hydroxylated m-HfO2(-111) with 2.3 terminal and 2.3 bridging OH groups per nm², band of the bend of OH bonded to two Hf (the higher in wavenumber of 2 such; one mode per cell) at the reacting site before the step O-H* + ZnEt2 → O-ZnEt* + C2H6, 1.3 nm² cell
functional: PBEsol
remark: such values missed their lab check in r2SCAN+rVV10
harmonic vibrational wavenumber ν̃: 1147 cm-1

a-Ga-Zn-O (cation ratio Ga:Zn = 5:1), O atom (bonded to 3 Ga and 1 Zn; 3.31 Å from the defect) at an O vacancy holding one H (charge -1; as H on metal; the missing O was bonded to 2 Ga and 1 Zn; nearest metals Ga at 1.2 Å, Ga at 1.8 Å, Zn at 2.5 Å, Ga at 3.3 Å and Ga at 3.3 Å)
functional: HSE06 on r2SCAN geometries
remark: such values missed their lab check; a learned potential made the glass; metals trap two of the electrons, and in HSE06 such forms are almost never as stable as charge +1
C_Q(¹⁷O): 2.93 MHz

the reaction CHCHC* → CCHC* + H* on Rh(211)
functional: r2SCAN+rVV10//rev-vdW-DF2
remark: not checked against measurements; the slab's lower magnetic state isn't used
reaction energy with each species adsorbed separately: 0.32 eV

a-In–Ga–Zn–O with cation ratio In:Ga:Zn = 4:2:3, Zn atom (neighbours O at 1.93, 1.98, 2.17 and 2.37 Å; H at 1.70 Å; nearest metal Zn at 2.61 Å; 1.7 Å from the defect) at an O vacancy holding one H (charge +1; as H on metal; the missing O was bonded to 1 In, 1 Ga and 2 Zn; nearest metals Zn at 1.9 Å, Zn at 2.0 Å, Ga at 2.9 Å, Ga at 3.0 Å and In at 3.7 Å)
functional: r2SCAN
remark: such values missed their lab check; a learned potential made the glass; includes a lasting rearrangement of the glass; the sign means little, as η is near 1
electric quadrupole interaction constant C_Q(⁶⁷Zn): -17.8 MHz
EFG tensor asymmetry: 0.96

gas-phase dissociative electron attachment e⁻ + SH(NEt2) → SH + NEt2⁻
functional: r2SCAN-D4//ωB97X-D3(BJ)
remark: not checked against measurements
thermodynamic threshold energy at 0 K: 1.64 eV

bare Cu(111), O atom (bonded to C, and to Cu of the surface; accepting an H bond from O) of intact adsorbed hexafluoroacetylacetone (enol), coverage 1.14 per nm²
functional: PBEsol ΔSCF on r2SCAN+rVV10 geometries
remark: its lab check passed, but had no case like this
BE(O 1s) relative to the Fermi edge with single-line experimental calibration: 530.69 eV

the intermediate in the aqueous cleavage of the Si-O bond of Si(OH)-O at a corner of the cube Si8O12, whose other corners bear H (a cluster model of SiO2) by OH⁻, 3 further explicit waters, etchant at 1 mol/L, associative path; at this point: adduct
functional: B3LYP-D4/C-PCM
internuclear distance of the scissile Si–O bond to the leaving group: 1.765 angstrom

a-In–Ga–Zn–O with cation ratio In:Ga:Zn = 3:2:1, In atom (bonded to 5 O and 1 H; to 5 O without the defect; 1.92 Å from the defect) at interstitial H (charge -1; as H on metal; nearest metals In at 1.9 Å, In at 1.9 Å, Zn at 2.7 Å, In at 3.2 Å and In at 3.3 Å)
functional: r2SCAN
remark: not checked against measurements; a learned potential made the glass; usually not the lowest form at this charge; without the cell's charged background, about 0.2 eV higher per unit of positive charge; with the core hole its sign may differ
In 1s BE shift (initial state only) vs. mean In BE of the defect-free film: 0.18 eV
initial-state In 1s core-level binding energy shift relative to the same atom in the defect-free structure: -0.12 eV

gas-phase DI channel e⁻ + TaCl4I → 2e⁻ + TaCl4⁺ + I
functional: B2GP-PLYP-D3(BJ)//ωB97X-D3(BJ)
remark: not checked against measurements
thermodynamic threshold energy at 0 K: 9.43 eV

clean alpha-Al2O3 (0001), ordered monolayer of the amine C8H19N (R-NH2 → RNH2*, R = octyl), 5.11 molecules per nm², 1 per cell
functional: rev-vdW-DF2
number of gauche defects in the tails: 0 per cell
mean molecule–substrate bond count: 1 per molecule
N(molecule)–Al(surface) bond length: 2.03 angstrom

gas-phase dissociation MoCp(allyl)(CO) → MoCp(allyl) + CO
functional: B2GP-PLYP-D3(BJ)//ωB97X-D3(BJ)
remark: not checked against measurements; a ground state's spin is unsure
bond dissociation energy at 0 K: 2.22 eV

amorphous In-Ga-Zn oxide (In:Ga:Zn = 1:1:2), O atom (bonded to 3 In and 1 Ga at 1.91 to 2.41 Å), defect-free, quenched sample 5
functional: r2SCAN
remark: such values missed their lab check; a learned potential made the glass
C_Q(¹⁷O): 1.69 MHz
EFG tensor asymmetry: 0.79

NiSi2 (space group Fm-3m), Al on Si's site
functional: RPBE
remark: not checked against measurements
defect relaxation volume: 0.4 Å³
dE_f/dε for biaxial strain in the (001) plane, tension positive: -2 meV/%
formation energy change per unit tensile strain under [100] uniaxial stress: -1 meV/%

monoclinic indium gallium zinc oxide (space group P2/m, no. 10), Si atom occupying a Ga lattice site (Si_Ga), Ga and Zn ordered in rows, charge +1, atom: Ga with 5 O at 1.87 to 2.09 Å, 3.3 Å from the defect
functional: r2SCAN
net Bader charge on Ga in the ground state: 1.93 e
Ga Bader charge variation ΔQ with respect to the perfect lattice: 0.00 e

Si dangling bond with two C back-bonds and one N back-bond near the nitridated SiO2/4H-SiC(11-20) interface, 0.7 Å into the 4H-SiC from interface 1
functional: r2SCAN
remark: one site in one model; the same calculation in HSE06 failed its lab check
(+1/0) charge transition level above the VBM of 4H-SiC: 0.91 eV
(0/-1) charge transition level above the VBM of 4H-SiC: 2.37 eV

amorphous-like RuO2 layer on Ru(0001) with 3.8 surface OH per nm² (modelling Ru's native oxide), reaction O-H* + Ru(EtCp)2 → O-Ru(EtCp)* + EtCpH (Ru(EtCp)2 = bis(ethylcyclopentadienyl)ruthenium) at a full inhibitor layer of (dimethylamino)trimethylsilane (bound by SiMe3(NMe2) + H* → SiC3H9* + C2H7N; 2.5 per nm²), 1.57 nm² cell, gas at 10 Pa
functional: transition-state theory on r2SCAN+rVV10
remark: not checked against measurements; a lower path may exist; a surface atom is drawn up, over an unknown barrier; an unconfirmed saddle; one patch of a glass that a learned potential made; with estimated vibrations
Arrhenius activation energy for reaction from the adsorbed state (250 °C): 3.31 eV
log10 of the frequency factor for reaction of the adsorbed molecule in s⁻¹ at 250 °C: 12.6
lg(k/s⁻¹) for the reaction starting from the adsorbed state, 250 °C: -19.3
log10 of the reverse rate constant in s⁻¹ at 250 °C: 5.2
decadic logarithm of the reaction probability per incident molecule at 250 °C: -31.8